Simulation summary

## SiC (P6̄m2), initialized in the WC-type phase
rev-vdW-DF2 results
calculated bandgap energy: 0.00 eV
observed: SiC (phase not stated): band gap = 3.05 eV (one of several polytypes)

## Re₃B (Cmcm), -0.8% [100] uniaxial strain
DFT-PBEsol results
calculated bandgap energy: 0.00 eV
observed: unstrained Re3B (Cmcm): band gap = 0 eV (a metal, no gap)

## ordered MgS₀.₇₅Te₀.₂₅ (Cm), pressurized to 4 GPa
DFT-HSE06 results
calculated bandgap energy: 3.00 eV

## SrMnSO₂ (P4/mmm)
DFT-PBE results
remark: not the ground state
calculated bandgap energy: 0.00 eV